* Re at the Σ5 (210)[001] symmetric tilt grain boundary in fcc Cu, one solute atom per 0.86 nm²: r2SCAN (remark: only its sign was checked against measurements) Rice-Wang change in work of separation per solute atom, solute left in its as-cleaved position (negative if embrittling) 1.36 eV, ΔW_sep (solute at its as-cleaved surface site) 0.25 J m⁻²
* polar orthorhombic Hf0.5Zr0.5O2 (space group Pca2_1) with 6.25% of the cations replaced by Al and 3.12% of the anions replaced by Cl, stress-free, one quasi-random Hf15Zr15Al2O62Cl2 cell, single domain, axis 1 the long one and 3 along the polarization as counted from fluorite: HSE06 (remark: not checked against measurements) piezoelectric stress coefficient e33 -1.97 C/m², piezoelectric stress coefficient e31 -3.32 C/m², piezoelectric stress coefficient e32 -2.16 C/m², piezoelectric stress coefficient e15 -0.62 C/m², piezoelectric stress coefficient e24 0.26 C/m²
* β-Si3N4(0001) with 6.0 NH2 and 6.0 NH per nm², reaction N-SiH(NH2)(NMe2)* + NH3 → N-SiH(NH2)2* + HNMe2 (co-reactant's ligand exchange; following N-H* + SiH(NMe2)3 → N-SiH(NMe2)2* + HNMe2 and then N-SiH(NMe2)2* + NH3 → N-SiH(NH2)(NMe2)* + HNMe2; the grafted Si is bonded to one NH of the surface), 1.50 nm² cell: r2SCAN+rVV10 (remark: not checked against measurements) initial-state adsorption energy ΔE_ads (negative if energetically favourable) -0.37 eV, energy of the separated products relative to the separated reactants 0.14 eV, reaction energy from separated reactants to separated products at the most favorable site found 0.07 eV, reaction energy from isolated reactants to adsorbed products (before desorption) -0.27 eV, energy change on desorption of the product molecule (adsorbed → gas) 0.40 eV
* Si–O bond scission in Si(OH)3-OSiH3, a molecular model of SiO2, via acidic hydrolysis with H3O⁺ in water, 4 further explicit waters, etchant at 1 mol/L, associative path: ωB97M-V/SMD//B3LYP-D4 (remark: this method missed its lab check; probably too high, as the hydronium must stay beside the bond) reactant-complex free energy at 25 °C, referenced to the free reactants 26.9 kJ mol⁻¹, relative free energy ΔG of the adduct IM1 at 25 °C (separated reactants taken as zero) 61.8 kJ mol⁻¹, Gibbs free energy change from the separated reactants to the second intermediate, an adduct, at 25 °C 82.0 kJ mol⁻¹, Gibbs free energy at 25 °C of the 3rd activated complex (Si-O bond scission plus 2 hydrogen transfers) minus that of the isolated reactants 83.1 kJ mol⁻¹, ΔG of the product complex vs. separated reactants (25 °C) 43.5 kJ mol⁻¹
* α-cristobalite SiO2(101) with 4.9 single silanols per nm², reaction O-H* + Si(OMe)4 + MeNH2 → O-Si(OMe)3* + MeOH + MeNH2 (first ligand exchange), 1.63 nm² cell: HSE06-D3(BJ)//r2SCAN+rVV10 (remark: r2SCAN+rVV10 missed its lab check on barriers) ΔE‡ relative to the adsorbed reactants 0.53 eV, barrier height measured from the separated reactants -1.38 eV, reverse barrier height measured from the adsorbed product state 0.91 eV, largest energy rise from any state to any later state along the reaction coordinate, including product desorption 1.48 eV
* amorphous InGaZnO_x (In/Ga/Zn molar ratio 1/3/6), Zn atom (bonded to 4 O; 3.16 Å from the defect) at an O vacancy holding two H (charge 0; as two H on metals; the missing O was bonded to 4 Zn; nearest metals Zn at 1.8 Å, Zn at 2.1 Å, Zn at 2.4 Å, Zn at 2.8 Å and Ga at 3.4 Å): r2SCAN (remark: not checked against measurements; a learned potential made the glass; with the core hole its sign may differ) initial-state Zn 1s core-level binding energy shift relative to the Zn average in the defect-free film 0.14 eV, Zn 1s binding energy shift without final-state effects, relative to the same atom in the absence of the defect 0.05 eV
* cubic Pt (Fm-3m, #225), kink on the close-packed B-type step (triangular microfacet) on the (111) surface, unreconstructed, from the vicinal (17 19 9) surface with kinks 12.5 Å apart and terraces 8.0 Å wide, mean over the Pt atoms with 11 neighbours within 3.32 Å: PBEsol average bond length change relative to bulk 0.4 %
* a W vacancy near the interface of amorphous HfO2 on monolayer WSe2, 3.2 Å into the monolayer WSe2 from interface 2, at a site bonded to 6 Se: r2SCAN+rVV10 (remark: one site in one model; the carrier is trapped on other atoms nearby; a broken-symmetry spin state; the same calculation in HSE06 missed its lab check) defect level (-1/-2) above the valence band edge of monolayer WSe2 0.57 eV
* hexagonal Co (P6_3/mmc, #194), decohesion at a (0001) layer of calcium atoms substituting for cobalt, 4.78 Ca per nm² or 1 per 4 primitive cells of the plane, neutral cell, cut between atomic planes 1.98 Å apart: r2SCAN on rescaled PBEsol geometries (remark: not checked against measurements) change in unrelaxed cleavage energy per Ca atom with respect to the pristine crystal -0.86 eV, critical cleavage stress σ_c for rigid separation, estimated at the PBEsol peak-stress opening 26.8 GPa, relative change in peak traction with respect to the pure crystal, estimated at the PBEsol peak opening -22.9 %
* baddeleyite-type HfO2, Ta–C complex (Ta_Hf–C_O), charge -2, spin 1/2, on the O site with 4 Hf at a mean 2.20 Å, about C1 symmetry, nucleus: Hf with 6 O at 2.08 to 2.30 Å and 1 C at 2.15 Å, 3.9 Å from the atom with the most spin: HSE06 atomic spin population (Voronoi partitioning) 0.031 electrons, l = 0 projected spin population in the atom's PAW sphere 0.001 electrons, atomic d spin population ρ_d (PAW sphere) 0.029 electrons
* the reaction ScCp3(g) + 1/2 Si3H8(g) → ScSi(s) + 1/2 cyclo[CH(SiH3)CHCHCHCH](g) + 5/2 CpH(g): RPBE//rev-vdW-DF2 (remark: this method missed its lab check, putting depositions too far uphill) reaction energy (electronic) 0.79 eV, reaction free energy at 200 °C with each gas at 1 bar -0.24 eV, reaction free energy at 300 °C with each gas at 1 bar -0.47 eV, reaction free energy at 400 °C with each gas at 1 bar -0.68 eV
* F-covered Au(111) (0.9 F atoms per nm² on the terrace), etch step *AuF + *F → AuF2(g) (the Au is an adatom, and takes F from the terrace), 1.16 nm² cell: RPBE//r2SCAN+rVV10 (remark: not checked against measurements; the open-shell product is less sure) reaction energy to the separated products 1.02 eV, energy of the desorbed gaseous product relative to its adsorbed state 1.48 eV
* gas-phase formation of Rh(CH3O)3F3 and HF from Rh(CH3O)2F4 and CH3OH by protonolysis: transition-state theory with Eckart tunneling on ωB97M-V//ωB97X-D3(BJ) (remark: this method missed its lab check on rates) log₁₀ reaction probability per collision (100 °C, high-pressure limit) -8.5, log₁₀ reaction probability per collision (200 °C, high-pressure limit) -7.7, log₁₀ reaction probability per collision (300 °C, high-pressure limit) -7.1, log₁₀ reaction probability per collision (400 °C, high-pressure limit) -6.7
* CH2CHCCH adsorbed on Al-terminated NiAl(100): optB88-vdW//rev-vdW-DF2 (remark: the same calculation in rev-vdW-DF2 missed its lab check) adsorption energy E_ads (negative = bound) -3.85 eV, ΔE_form (ref. CH4(g) and H2(g)) 2.95 eV
* Cl-terminated Si(111) with one Cl per top-layer Si atom, etch step (*Si)2SiCl2 + Cl(g) → (*Si)SiCl3 + *Si• (Cl• breaking the Si-Si back bond; once the site has reacted with 1 Cl2), 1.15 nm² cell: r2SCAN+rVV10 (remark: this method missed its lab check on barriers; an adsorbed atom starts beneath the surface; includes the strain of a crowded layer; semilocal DFT tends to lower or remove radicals' barriers; without the halogen atom's spin-orbit coupling) E_TS − E_separated reactants -0.11 eV
* amorphous InGaZnO_x (In/Ga/Zn molar ratio 3/2/1), O atom (bonded to 2 In and 1 Ga; 2.67 Å from the defect) at an O vacancy holding two H (charge 0; as two H on metals; the missing O was bonded to 1 In and 2 Ga; nearest metals Ga at 2.1 Å, In at 2.1 Å, Ga at 2.4 Å, Ga at 3.2 Å and In at 3.7 Å): r2SCAN (remark: not checked against measurements; a learned potential made the glass; with the core hole its sign may differ) initial-state O 1s core-level binding energy shift relative to the O average in the defect-free film -0.31 eV, O 1s binding energy shift without final-state effects, relative to the same atom in the absence of the defect 0.13 eV
* the reaction Ir(cod)(Cp)* + O* → Ir(cyclo[CCHCHCHCH])(cod)* + OH* on Ir(211) precovered with 7.7 O per nm², 1.82 nm² cell, cod: 1,5-cyclooctadiene: optB88-vdW//rev-vdW-DF2 (remark: the same calculation in rev-vdW-DF2 missed its lab check on clean surfaces' barriers; the barrier may be too low, as DFT didn't follow the whole path; the clean surface was searched harder than the layer; it binds differently on the clean surface; the clean surface's cell may differ in width) transition-state energy relative to that on the clean surface, both referenced to the gas phase 2.14 eV
* diffusion of the pair of substitutional Mn and a vacancy on Si sites in bulk tetragonal MoSi2: r2SCAN (remark: this method missed its lab check) activation energy for migration 0.77 eV
* substitutional N on an O site near the amorphous SiO2/amorphous InGaZnO4 interface, 5.5 Å into the amorphous SiO2 from interface 1, at a site bonded to 2 Si: HSE06 (remark: one site in one model; not converged with the cell's size; this method missed its lab check; includes rebonding) 1D configuration coordinate offset ΔQ, charge states +2/0 13.0 amu^½ Å
* amorphous InGaZnO_x (In/Ga/Zn molar ratio 4/1/1), O atom (neighbours In at 2.09 Å (which has 4 O), In at 2.14 Å (5 O), In at 2.19 Å (5 O), In at 2.29 Å (6 O); 2.28 Å from the defect) at an O vacancy (charge +2; the missing O was bonded to 4 In; nearest metals In at 2.2 Å, In at 2.4 Å, In at 2.5 Å, In at 2.7 Å and In at 3.6 Å), 1 eV broadening, energy scale calibrated to ZnO's measured peak: r2SCAN with a full core hole (remark: not checked against measurements; a learned potential made the glass) cross section at the 1st of 2 maxima in the O K-edge NEXAFS spectrum 1.25 Mb, σ_abs at O K-edge peak 2 of 2 0.61 Mb
* amorphous GaZnO_x (Ga/Zn = 1/2), Zn atom (bonded to 4 O; 3.31 Å from the defect) at an O vacancy (charge 0; the missing O was bonded to 1 Ga and 3 Zn; nearest metals Ga at 1.4 Å, Zn at 1.6 Å, Zn at 2.2 Å, Zn at 2.3 Å and Zn at 3.2 Å): r2SCAN (remark: such values missed their lab check; a learned potential made the glass; the sign means little, as η is near 1) C_Q (e²qQ/h) of ⁶⁷Zn -31.6 MHz, η (EFG) 0.98
* GaN(10-10), with one NH2 on each top Ga and one H on each top N, C atom (in C2H6Ga; bonded to 3 H and Ga; one of 2 alike) of the adsorbed product of the step N-H* + GaMe3 → N-GaMe2* + CH4, coverage 1.01 per nm²: r2SCAN ΔSCF on r2SCAN+rVV10 geometries (remark: not checked against measurements; the product may have lower forms) shift in carbon 1s binding energy from that of carbon bonded to 3 H and Ga in trimethylgallium vapour -1.62 eV, C 1s initial-state shift with respect to C bound to 3 H and Ga in the gas-phase GaMe3 molecule -0.20 eV, final-state (screening) contribution to the C 1s core-level shift relative to C bonded to 3 H and Ga in gaseous GaMe3 -1.42 eV
* non-crystalline La2Si2O7, one H2 molecule, at one cell's bottleneck, in a ring of 2 La, 4 Si and 6 O atoms, centred 1.79 Å from the nearest atom of the undisturbed glass, closest contact H to O 2.05 Å, at the transition state: r2SCAN+rVV10 (remark: a learned potential made the glass; bonds of the glass change) highest harmonic eigenfrequency of the guest with the glass immobilised 4470 cm-1, 2nd highest harmonic vibrational wavenumber of the guest in the rigid glass 810 cm-1, ω_harm of the guest (3rd highest mode, fixed host) 540 cm-1, guest harm. vib. freq. (4th highest, glass fixed) 410 cm-1, guest harm. vib. freq. (5th highest, glass fixed) 280 cm-1
* non-crystalline Nb2O5, reaction Nb-O + NH3 → Nb-NH2 + H-O of one molecule with one Nb-O bond, at one 2 Å bond picked as typical, with the attacked Nb bonded to 6 O, and the leaving O to 2 Nb at an angle of 148° to the bond: PBE0-D3(BJ) on r2SCAN+rVV10 geometries (remark: a learned potential made the glass; the attacked bond doesn't fully break) computed zone-center band gap of the transition-state supercell 4.89 eV, computed zone-centre energy gap of the cell at the product geometry 4.80 eV
* amorphous In2O3 (a-In2O3), In atom (bonded to 5 O; to 4 O without the defect; 2.59 Å from the defect) at interstitial H (charge -1; as a hydroxyl; nearest metals In at 2.3 Å, In at 2.6 Å, In at 2.7 Å, In at 2.9 Å and In at 3.0 Å): LAK on r2SCAN geometries (remark: such values missed their lab check, which had only other elements; a learned potential made the glass; metals trap two of the electrons, and in HSE06 such forms are almost never as stable as charge +1; includes a lasting rearrangement of the glass) ¹¹⁵In quadrupolar coupling constant C_Q -173 MHz
* hexagonal La2O3, vacancy–N complex (Vac_O–N_O), charge 0, spin 1/2, on the O site with 6 La at a mean 2.73 Å and the O site with 4 La at a mean 2.39 Å, about Cs symmetry, nucleus: La with 1 N at 2.33 Å and 5 O at 2.33 to 2.84 Å, 4.09 Å from the atom with the most spin, mean of 2 alike: HSE06 atomic spin population (Voronoi partitioning) 0.115 electrons, l = 0 projected spin population in the atom's PAW sphere 0.002 electrons, p-projected spin magnetization within the atom's PAW sphere 0.008 electrons, atomic d spin population ρ_d (PAW sphere) 0.014 electrons, f component of the site's PAW-sphere spin magnetisation 0.004 electrons
* reaction Rh(acac)(CO)2* → Rh(acac)(CO)* + CO* on Rh(111) precovered with 6.4 CH3 per nm², 1.57 nm² cell, acac: acetylacetonate: harmonic transition-state theory on r2SCAN+rVV10//rev-vdW-DF2 (remark: the same calculation in rev-vdW-DF2 missed its lab check on clean surfaces' barriers; any barrier to entering the layer is left out; the slab's lower magnetic state isn't used; may be too fast, as any rise to the separated fragments isn't counted) log10 of the reactive sticking coefficient at 300 °C, neglecting site blocking by the layer 0.0
* amorphous InGaZnO_x (In/Ga/Zn molar ratio 3/1/2), O atom (neighbours Zn at 1.95 Å (which has 4 O), In at 2.06 Å (6 O), In at 2.08 Å (5 O)), defect-free, quenched sample 7, 1 eV broadening, energy scale calibrated to ZnO's measured peak: r2SCAN with a full core hole (remark: not checked against measurements; a learned potential made the glass) cross section at the 1st of 5 maxima in the O K-edge NEXAFS spectrum 0.83 Mb, σ_abs at O K-edge peak 2 of 5 0.78 Mb, photoabsorption cross-section σ at the 3rd of 5 O K-edge peaks 0.71 Mb, O K-edge XAS intensity at the top of peak 4 of 5 (as a cross section) 0.61 Mb, O K-edge XAS intensity at the top of peak 5 of 5 (as a cross section) 0.42 Mb
* YAG (Y3Al5O12) (Ia-3d, #230), Al-site K, on the 16a site with 6 O neighbours at a mean 1.92 Å: DD-RSH-CAM (remark: the host's gap may be too wide) triple donor level (2+/3+) above E_v 1.32 eV, triple donor level (2+/3+) below E_c 6.76 eV, transition level (0/2+) above E_v 2.10 eV, transition level (0/2+) below E_c 5.98 eV, acceptor level (−/0) above E_v 2.45 eV, acceptor level (−/0) below E_c 5.63 eV
* reaction Al(EtCp)I* → AlI* + (EtCp)* on Al-terminated Ni2Al3(10-11): harmonic transition-state theory on rev-vdW-DF2 (remark: this method missed its lab check on barriers; no saddle, as the path falls straight to the products) log₁₀ of the forward rate constant k_f (s⁻¹) at 200 °C 10.6, log₁₀ of the forward rate constant k_f (s⁻¹) at 300 °C 11.0, log₁₀ of the forward rate constant k_f (s⁻¹) at 400 °C 11.2, 300 °C reverse rate constant per site at unit coverages, log10(k/s⁻¹) 6.5
* InAlP2 (P-4m2), Pt on Al's site: r2SCAN with HSE06 band edges (remark: a charge may not be stable) max. stable charge state q 2 e
* aqueous cleavage of the Si-C bond of SiF3-CH2SiH3 (a cluster model of SiC or SiCO) by water (helped by NH3), 3 further explicit waters, etchant at 1 mol/L, associative path: ωB97M-V/SMD//B3LYP-D4 (remark: this method missed its lab check) reactant-complex free energy at 25 °C, referenced to the free reactants 31.2 kJ mol⁻¹, Gibbs free energy of the first transition state (Si-O bond formation and H transfer) relative to the separated reactants at 25 °C 32.1 kJ mol⁻¹, G(adduct intermediate) − G(separated reactants) at 25 °C -17.9 kJ mol⁻¹, relative free energy of the second TS (reference: separated reactants), Si–O bond forming and Si–C bond breaking with transfer of H, 25 °C 117.2 kJ mol⁻¹, ΔG of the product complex vs. separated reactants (25 °C) -113.8 kJ mol⁻¹